DFT results

Task: estimate the DFT (PBEsol) result for La5Si5I3 in C2/m (-1% biaxial strain in the (001) plane).
Answer: unit-cell edge length a 23.60 Å, cell length b 4.156 Å, c lattice constant 15.79 Å, mass density 5.560 g/cm3, mean NN distance 2.844 Å and shortest Si–neighbor distance in the first coordination shell 2.354 Å

Task: estimate the DFT (PBEsol) result for In2GaP3 in Imm2 (-1.6% uniaxial strain along [001]).
Answer: calculated bandgap 0.87 eV

Q: What does WC give for WCrN in P4/nmm (on the lattice of NbCrN)?
A: The density of states within about 0.2 eV of the Fermi energy is 0.541 states/eV per atom.

Q: What does Tersoff (force field) give for ordered Ge0.8Si0.2 in C2/m (+1.6% biaxial strain in the (100) plane)?
A: The average volume per atom is 22.6 Å3/atom.

Q: What does DFT-LDA give for Pb2Sn8Se5Te5 in Cm (-2.4% biaxial strain in the (001) plane)?
A: The strain-induced change in total energy is 8.927 meV per atom and the mean in-plane normal stress in the tension-positive convention is -2.219 GPa.

Q: What does DFT-LDA give for Sn2ScTaO6 in P4/mmm (remark: doubtful)?
A: The orientationally averaged effective hole mass (harmonic average) is 0.387 m_e.

Q: What does DFT-LDA give for YAg4In in F-43m?
A: The average volume per atom is 18.7 Å3/atom.

Q: What does r2SCAN+rVV10 give for ordered W0.25Mo0.75Te2 in Pmm2?
A: The calculated bandgap is 0.84 eV.